Simulation summary

compound; space group; case; method; remark; mean electron mass [electron masses]; experimental value
monoclinic C2H2N4O12; P21/c, #14; (010) biaxial strain, ε∥ = +2.4%, ε⊥ = 0; HSE06+D3(BJ); doubtful; 8.18; -
C6H11NSe5; P1; at 8 GPa; rVV10; -; 1.08; -
tetragonal PbAg2SiO4; I-4, #82; -; DFT (r2SCAN); -; 0.93; -
α-SnS; Pnma, #62; (001) biaxial strain, ε∥ = +1.6%, ε⊥ = 0; DFT (PBEsol); doubtful: it relaxed to a cell whose proportions differ from the given one's by over 8%; 0.21; unstrained SnS (Pnma): electron mass 0.45 m_e (density-of-states, approximate)
YTaO4; Cmc21; -; DFT (r2SCAN); doubtful; 1.59; -
orthorhombic Na3PTe4; Pmn21, #31; -; MS0; -; 0.96; -
orthorhombic HgLi2GeS2Se2; Fmm2, #42; -; DFT (LDA); -; 0.16; -
tetragonal LuLiO2; I41/amd, #141; (110) biaxial strain, ε∥ = +1.5%, ε⊥ = 0; DFT (r2SCAN); -; 0.44; -
Ba2AgSbO6; I4/m; +1.2% uniaxial strain along [001]; HLE17; doubtful; 2.73; -
orthorhombic BiCd2PO6; Cmc21, #36; -; DFT (r2SCAN); doubtful; 1.12; -
anatase HfO2; -; -; DFT (PBEsol); -; 0.58; -
hexagonal SnCuLa3Se7; P63, #173; -; DFT (r2SCAN); -; 0.69; -